Within RPBE//rev-vdW-DF2, RhCl3(ads) → RhCl2(ads) + Cl(ads) on Rh(111) at an Al precoverage of 11.9 nm⁻² (surface cell area 1.01 nm²) (remark: the search may have missed a lower arrangement of the layer; no saddle, as the path falls straight to the products; a reactant or product has no intact minimum) is found to have a barrier along the proposed path, relative to the gas-phase reactant of -1.79 eV.
decomposition of adsorbed Zn(C2H5)2 to adsorbed Zn(C2H5) and adsorbed C2H5 on Ru(0001) with 5.9 preadsorbed Cl atoms per nm² (in-plane cell area 1.02 nm²) was studied in optB88-vdW//rev-vdW-DF2 (remark: the same calculation in rev-vdW-DF2 missed its lab check on clean surfaces' barriers; no saddle was found on the path), where its barrier along the proposed path, relative to the gas-phase reactant equals -1.15 eV.
Within r2SCAN+rVV10//rev-vdW-DF2, the fragmentation of surface-bound Si3H8 into SiH3SiH2 and SiH3 adsorbates on Si-terminated Mo3Si(110) after preadsorption of 5.9 × 10¹⁴ I atoms/cm² (in-plane cell area 1.35 nm²) (remark: the same calculation in rev-vdW-DF2 missed its lab check on clean surfaces' barriers; the layer rearranges into a higher form than its reference, and a lower one may exist; no saddle, and the path may rise further) is found to have a barrier along the proposed path, relative to the gas-phase reactant of 1.29 eV.
the reaction H2O2* → 2 OH* on Mo(110) was studied in RPBE//rev-vdW-DF2 (remark: no saddle, as the path falls straight to the products; a reactant or product has no intact minimum), where its barrier along the proposed path, relative to the gas-phase reactant equals -0.37 eV.
Within optB88-vdW//rev-vdW-DF2, the surface reaction AlI3* → AlI2* + I* over NiAl(110) (Al/Ni termination) at an iPr-amd coverage of 1.2 per nm² (1.64 nm² cell, iPr-amd: N,N'-diisopropylacetamidinate) (remark: the same calculation in rev-vdW-DF2 missed its lab check on clean surfaces' barriers; no saddle was found on the path; the top lies below the separated reactants or products) is found to have a barrier along the proposed path, relative to the gas-phase reactant of -1.92 eV.
the reaction Ni(CH2CHCH2)2* → Ni(CH2CHCH2)* + CH2CHCH2* on Ni/Si-terminated NiSi(111) precovered with 2.6 N(CH3)2 per nm² (1.16 nm² cell) was studied in r2SCAN+rVV10//rev-vdW-DF2 (remark: the same calculation in rev-vdW-DF2 missed its lab check on clean surfaces' barriers; the layer rearranges into a higher form than its reference, and a lower one may exist; any barrier to entering the layer is left out; no saddle was found on the path), where its barrier along the proposed path, relative to the gas-phase reactant equals -1.51 eV.
Within r2SCAN+rVV10//rev-vdW-DF2, AlCl3* → AlCl2* + Cl* on Co-precovered Al/Co-terminated CoAl(110) (17.6 Co/nm²) (in-plane cell area 0.91 nm²) (remark: the same calculation in rev-vdW-DF2 missed its lab check on clean surfaces' barriers; the energy of spin polarization is rev-vdW-DF2's; no saddle was found on the path; the slab's lower magnetic state isn't used; further bonds break past the saddle) is found to have a barrier along the proposed path, relative to the gas-phase reactant of -2.60 eV.
the surface reaction SiH4_ads → SiH3_ads + H_ads on Ir(211) with 3.7 × 10¹⁴ cm⁻² of preadsorbed Si (in-plane cell area 1.09 nm²) was studied in rev-vdW-DF2 (remark: this method missed its lab check on clean surfaces' barriers; no saddle was found on the path; a reactant or product has no intact minimum; further bonds break past the saddle), where its barrier along the proposed path, relative to the gas-phase reactant equals -0.15 eV.
the reaction AlH2(Me-amd)* → AlH(Me-amd)* + H* on Al/Sc-terminated Al3Sc(111) (Me-amd: N,N'-dimethylacetamidinate) was studied in RPBE//rev-vdW-DF2 (remark: no saddle, as the path falls straight to the products; the top lies below the separated reactants or products), where its barrier along the proposed path, relative to the gas-phase reactant equals -0.61 eV.
Within RPBE//rev-vdW-DF2, the surface reaction SiF2I2_ads → SiF2I_ads + I_ads on C54-type TiSi2(131) terminated by both Si and Ti atoms (axis convention a < b < c) (remark: it probably has a faster way to split; no saddle, as the path falls straight to the products; a reactant or product has no intact minimum) is found to have a barrier along the proposed path, relative to the gas-phase reactant of -0.87 eV.
Si2H6* → SiH3SiH2* + H* on Cl-precovered, Si-terminated TaSi2(10-12) (9.2 Cl/nm²) (in-plane cell area 1.53 nm²) was studied in RPBE//rev-vdW-DF2 (remark: the layer has a lower arrangement that the search missed; the surface itself rearranges; counts from the reactant's rearranged layer; the top may be too high, as its layer is in a higher form than the reactant's; may include a further rebuilding of the surface; the layer is metastable; no saddle was found on the path), where its barrier along the proposed path, relative to the gas-phase reactant equals 2.66 eV.
the reaction Al(C2H5)3* → Al(C2H5)2* + C2H5* on Al-terminated RuAl(100) precovered with 2.5 (EtCp) per nm² (in-plane cell area 1.61 nm²) was studied in rev-vdW-DF2 (remark: this method missed its lab check on clean surfaces' barriers; the barrier may be far too high, as the path may not begin at the reactant's lowest pose; the layer rearranges into a higher form than its reference, and a lower one may exist; the search may have missed a lower arrangement of the layer; any barrier to entering the layer is left out; no saddle, and the path may rise further), where its barrier along the proposed path, relative to the gas-phase reactant equals 0.21 eV.
the reaction Al(CH3CH(CH2)CH3)I2* → Al(CH3CH(CH2)CH3)I* + I* on Al-terminated D023-ZrAl3(110) was studied in optB88-vdW//rev-vdW-DF2 (remark: the same calculation in rev-vdW-DF2 missed its lab check; no saddle was found on the path; a reactant or product has no intact minimum), where its barrier along the proposed path, relative to the gas-phase reactant equals -2.29 eV.
SiH2Cl2* → SiHCl2* + H* on Cl-precovered, Si-terminated NbSi2(10-12) (9.1 Cl/nm²) (in-plane cell area 1.53 nm²) was studied in rev-vdW-DF2 (remark: this method missed its lab check on clean surfaces' barriers; the layer has a lower arrangement that the search missed; the surface itself rearranges; counts from the reactant's rearranged layer; the top may be too high, as its layer is in a higher form than the reactant's; the search may have missed a lower arrangement of the layer; may include a further rebuilding of the surface; the barrier may be far too high, as the top wasn't joined to the reactant; any barrier to entering the layer is left out; no saddle, as the path falls straight to the products), where its barrier along the proposed path, relative to the gas-phase reactant equals 0.98 eV.
the surface reaction Al(C2H5)3(ads) → Al(C2H5)2(ads) + C2H5(ads) on Al/Ir-terminated IrAl(110) with preadsorbed Ir at a coverage of 15.6 nm⁻² (in-plane cell area 1.02 nm²) was studied in r2SCAN+rVV10//rev-vdW-DF2 (remark: the same calculation in rev-vdW-DF2 missed its lab check on clean surfaces' barriers; no saddle, as the path falls straight to the products), where its barrier along the proposed path, relative to the gas-phase reactant equals -3.60 eV.
Within r2SCAN+rVV10//rev-vdW-DF2, Co(CH2CHCH2)(CO)3* dissociation to Co(CH2CHCH2)(CO)2* and CO* on Co–Si-terminated CoSi(100) with an adlayer of 20.5 Co atoms nm⁻² (in-plane cell area 1.56 nm²) (remark: the same calculation in rev-vdW-DF2 missed its lab check on clean surfaces' barriers; the energy of spin polarization is rev-vdW-DF2's; the barrier may be far too high, as the top wasn't joined to the reactant; no saddle, as the path falls straight to the products; the slab's lower magnetic state isn't used) is found to have a barrier along the proposed path, relative to the gas-phase reactant of -4.68 eV.